DFT results

r2SCAN+rVV10 run on amorphous Hf39Al32Zr29 oxide (remark: a learned potential made the glass) finished: constant-volume specific heat (harmonic approximation, 100 K) = 0.143 J/g·K, constant-volume specific heat (harmonic approximation, 150 K) = 0.225 J/g·K, constant-volume specific heat (harmonic approximation, 200 K) = 0.292 J/g·K, constant-volume specific heat (harmonic approximation, 250 K) = 0.344 J/g·K, constant-volume specific heat (harmonic approximation, 300 K) = 0.383 J/g·K, constant-volume specific heat (harmonic approximation, 400 K) = 0.434 J/g·K
r2SCAN+rVV10 run on melt-quenched amorphous 67.5TiO₂-32.5Al₂O₃ (mol%) (remark: a learned potential made the glass) finished: constant-volume specific heat (harmonic approximation, 100 K) = 0.223 J/g·K, constant-volume specific heat (harmonic approximation, 150 K) = 0.386 J/g·K, constant-volume specific heat (harmonic approximation, 200 K) = 0.524 J/g·K, constant-volume specific heat (harmonic approximation, 250 K) = 0.634 J/g·K, constant-volume specific heat (harmonic approximation, 300 K) = 0.717 J/g·K, constant-volume specific heat (harmonic approximation, 400 K) = 0.829 J/g·K
r2SCAN+rVV10 run on melt-quenched amorphous 63SiO₂-37BaO (mol%) (remark: a learned potential made the glass) finished: constant-volume specific heat (harmonic approximation, 500 K) = 0.577 J/g·K, constant-volume specific heat (harmonic approximation, 600 K) = 0.607 J/g·K
r²SCAN run on a-Mo₈₀Si₂₀ (remark: a learned potential made the glass) finished: constant-volume specific heat (harmonic approximation, 100 K) = 0.168 J/g·K, constant-volume specific heat (harmonic approximation, 150 K) = 0.222 J/g·K, constant-volume specific heat (harmonic approximation, 200 K) = 0.251 J/g·K, constant-volume specific heat (harmonic approximation, 250 K) = 0.267 J/g·K, constant-volume specific heat (harmonic approximation, 300 K) = 0.277 J/g·K, constant-volume specific heat (harmonic approximation, 400 K) = 0.287 J/g·K
r2SCAN+rVV10 run on melt-quenched amorphous 47HfO₂-31SiO₂-13ZrO₂-9MgO (mol%) (remark: a learned potential made the glass) finished: constant-volume specific heat (harmonic approximation, 500 K) = 0.453 J/g·K, constant-volume specific heat (harmonic approximation, 600 K) = 0.473 J/g·K
r2SCAN+rVV10 run on amorphous Hf50Y26Si24 oxide (remark: a learned potential made the glass) finished: constant-volume specific heat (harmonic approximation, 500 K) = 0.419 J/g·K, constant-volume specific heat (harmonic approximation, 600 K) = 0.435 J/g·K
r2SCAN+rVV10 run on melt-quenched amorphous C₅₁H₄₉ (ρ = 1.513 g/cm³) (remark: a learned potential made the glass) finished: constant-volume specific heat (harmonic approximation, 500 K) = 1.87 J/g·K, constant-volume specific heat (harmonic approximation, 600 K) = 2.14 J/g·K
r2SCAN+rVV10 run on melt-quenched amorphous As₂₈S₅₁Se₂₁ (remark: a learned potential made the glass) finished: constant-volume specific heat (harmonic approximation, 500 K) = 0.447 J/g·K, constant-volume specific heat (harmonic approximation, 600 K) = 0.451 J/g·K
r2SCAN+rVV10 run on melt-quenched amorphous As₆Se₈₇Te₇ (remark: a learned potential made the glass) finished: constant-volume specific heat (harmonic approximation, 100 K) = 0.224 J/g·K, constant-volume specific heat (harmonic approximation, 150 K) = 0.259 J/g·K, constant-volume specific heat (harmonic approximation, 200 K) = 0.276 J/g·K, constant-volume specific heat (harmonic approximation, 250 K) = 0.285 J/g·K, constant-volume specific heat (harmonic approximation, 300 K) = 0.291 J/g·K, constant-volume specific heat (harmonic approximation, 400 K) = 0.296 J/g·K
r2SCAN+rVV10 run on melt-quenched amorphous 44.4ZrO₂-32.1HfO₂-14.2Al₂O₃-9.3Y₂O₃ (mol%) (remark: a learned potential made the glass) finished: constant-volume specific heat (harmonic approximation, 500 K) = 0.486 J/g·K, constant-volume specific heat (harmonic approximation, 600 K) = 0.503 J/g·K
r2SCAN+rVV10 run on melt-quenched amorphous C₉₅H₅ (ρ = 3.254 g/cm³) (remark: a learned potential made the glass; the glass is under strong stress) finished: constant-volume specific heat (harmonic approximation, 500 K) = 1.20 J/g·K, constant-volume specific heat (harmonic approximation, 600 K) = 1.40 J/g·K
r2SCAN+rVV10 run on melt-quenched amorphous 21.2Nb₂O₅-42.4TiO₂-36.4ZrO₂ (mol%) (remark: a learned potential made the glass) finished: constant-volume specific heat (harmonic approximation, 100 K) = 0.203 J/g·K, constant-volume specific heat (harmonic approximation, 150 K) = 0.319 J/g·K, constant-volume specific heat (harmonic approximation, 200 K) = 0.409 J/g·K, constant-volume specific heat (harmonic approximation, 250 K) = 0.476 J/g·K, constant-volume specific heat (harmonic approximation, 300 K) = 0.526 J/g·K, constant-volume specific heat (harmonic approximation, 400 K) = 0.590 J/g·K
r2SCAN+rVV10 run on amorphous Zn70Sn18In12 oxide (remark: a learned potential made the glass) finished: constant-volume specific heat (harmonic approximation, 100 K) = 0.205 J/g·K, constant-volume specific heat (harmonic approximation, 150 K) = 0.293 J/g·K, constant-volume specific heat (harmonic approximation, 200 K) = 0.359 J/g·K, constant-volume specific heat (harmonic approximation, 250 K) = 0.407 J/g·K, constant-volume specific heat (harmonic approximation, 300 K) = 0.441 J/g·K, constant-volume specific heat (harmonic approximation, 400 K) = 0.483 J/g·K
r2SCAN+rVV10 run on melt-quenched amorphous Al₀.₅Hf₀.₅O₁.₃₁₇N₀.₂₈₉ (remark: a learned potential made the glass) finished: constant-volume specific heat (harmonic approximation, 500 K) = 0.439 J/g·K, constant-volume specific heat (harmonic approximation, 600 K) = 0.458 J/g·K
r2SCAN+rVV10 run on melt-quenched amorphous 51.5Al₂O₃-48.5HfO₂ (mol%) (remark: a learned potential made the glass) finished: constant-volume specific heat (harmonic approximation, 100 K) = 0.148 J/g·K, constant-volume specific heat (harmonic approximation, 150 K) = 0.243 J/g·K, constant-volume specific heat (harmonic approximation, 200 K) = 0.326 J/g·K, constant-volume specific heat (harmonic approximation, 250 K) = 0.393 J/g·K, constant-volume specific heat (harmonic approximation, 300 K) = 0.445 J/g·K, constant-volume specific heat (harmonic approximation, 400 K) = 0.514 J/g·K
r2SCAN+rVV10 run on melt-quenched amorphous Ga₇Se₉₃ (remark: a learned potential made the glass) finished: constant-volume specific heat (harmonic approximation, 500 K) = 0.313 J/g·K, constant-volume specific heat (harmonic approximation, 600 K) = 0.315 J/g·K